Q: What does hybrid DFT (HSE06) give for tetragonal O9SrV4 [#85] (temperature: 600) (remark: without scattering by spins)?
A: The largest principal value of the lattice thermal conductivity tensor at 600 K (HSE06, phonon BTE) is 4.01 W/(m K), the average isotopically pure lattice thermal conductivity at 600 K (BTE, HSE06) is 3.21 W/(m K), the HSE06 lattice thermal conductivity in the a direction at 600 K from the phonon BTE is 4.01 W/(m K), the lattice thermal conductivity along the b axis at 600 K from the Boltzmann transport equation with HSE06 is 4.01 W/(m K) and the component of the lattice thermal conductivity tensor along c at 600 K (DFT-HSE06, BTE) is 1.58 W/(m K).

Task: estimate the hybrid DFT (HSE06) result for monoclinic Ba2GeP2 [#14] (temperature: 600).
Answer: largest principal value of the lattice thermal conductivity tensor at 600 K (HSE06, phonon BTE) 1.02 W/(m K), average isotopically pure lattice thermal conductivity at 600 K (BTE, HSE06) 0.95 W/(m K), relative contribution of four-phonon processes to the scattering of heat-carrying modes at 600 K, from the Boltzmann transport equation with HSE06 10.9 %, Λ_50 at 600 K (phonon BTE, HSE06) 16.2 nm, HSE06 lattice thermal conductivity in the a direction at 600 K from the phonon BTE 0.89 W/(m K) and lattice thermal conductivity along the b axis at 600 K from the Boltzmann transport equation with HSE06 0.94 W/(m K)

Task: estimate the hybrid DFT (HSE06) result for Ca6ZrO8 [Fm-3m].
Answer: largest principal value of the lattice thermal conductivity tensor at 600 K (HSE06, phonon BTE) 3.52 W/(m K)

Task: estimate the hybrid DFT (HSE06) result for cubic Ca6HfO8 [#225].
Answer: largest principal value of the lattice thermal conductivity tensor at 600 K (HSE06, phonon BTE) 3.43 W/(m K)